Calculated properties

[EV93] Sb2Te3, Cl substituting for Te (3-fold site) in a sheet, 1 in 36: computed maximum gap around the Fermi energy = 0.780 eV, computed ε(lowest unoccupied) − ε(highest occupied) = 0.000 eV
[r2SCAN+D3(BJ)] TiBr₂I (Cmcm, #63) (remark: doubtful: the cell's symmetry or starting geometry may have kept it from a lower structure): computed energy gap = 0.0 eV
[r²SCAN] Hf4Cu4Sn2Si2As3P (Fmm2): formation energy = -0.5 eV atom⁻¹
[HSE06] GeSb₄Se₄ (P3̄m1, #164): computed ε(lowest unoccupied) − ε(highest occupied) = 0.000 eV
[PBEsol] rock salt PuTe, Lu replacing Pu, site fraction 1/16 (remark: doubtful): substitutional energy = 0.1 eV
[HISS] Mg₂TaN₃, (100)-cut slab, approximately 10 Å in thickness, {11-20}-oriented in the parent hexagonal frame, cadmium in place of the outermost magnesium: computed energy gap = 3.2 eV
[PET-OMAD-S (machine-learned potential)] ordered InP₀.₂As₀.₂Sb₀.₆ (Imm2, #44): modulus of rigidity (Hill average) = 21.09 GPa, E_Hill = 54.91 GPa, Poisson's ratio (Hill) = 0.302, empirically estimated Vickers hardness = 3.185 GPa, speed of sound (longitudinal, polycrystalline) = 3.660 km/s, transverse elastic wave velocity in the polycrystal = 1.950 km/s
[PBEsol] RbK3Na2Li2Te4 (Fmm2): me* = 0.22 m_e
[r²SCAN] wolframite-type MgMoO4 (P2/c), (001) surface, 7.3 Å film: conduction band minimum below the vacuum level = 4.6 eV
[PET-OMat-S (machine-learned potential)] Sr₃Ca₂Al₅Sn (P6̄m2, #187): modulus of rigidity (Hill average) = 18.74 GPa, E_Hill = 47.68 GPa, elastic stiffness coefficient c11 = 58.94 GPa, elastic stiffness coefficient c12 = 18.06 GPa, elastic stiffness coefficient c13 = 18.83 GPa, elastic stiffness coefficient c33 = 89.59 GPa
[LDA] Mg₂ZnO₃(010) (Ama2, #40), t_film = 4.0 Å: ionization potential = 5.9 eV
[r²SCAN] BaPdNiZn(112̄0) (R3m, #160), t_film = 6.5 Å: mean nearest-neighbour (NN) spacing = 2.571 Å, z_max − z_min of the slab's atomic positions = 5.065 Å, shortest interatomic contact = 2.411 Å